Task: estimate the PBE+D3(BJ) result for MoReS3Se [P-6m2] (+3% biaxial strain in the (0001) plane, other dimensions held).
Answer: mean distance to the nearest neighbour 2.430 Å, shortest distance from S to its first shell of neighbours 2.372 Å and longest distance from S to its first shell of neighbours 2.423 Å